Th2Al2C3 in Pnnm
functional: r2SCAN
dNN(Al–C): 1.97 Å
dNN(Th–C): 2.58 Å